DFT results

When Cd2SSe [P-4m2, No. 115] (3:3 superlattice) is calculated with PET-OMat-S (machine-learned potential), the κ_lat ⊥ c at 300 K is 8.274 W/m·K.
When PdTa [P4/nmm, No. 129] (+3% (001) biaxial strain) is calculated with EAM (force field), the lowest ω_opt(Γ) (< 0 if imaginary) is 113.2 1/cm.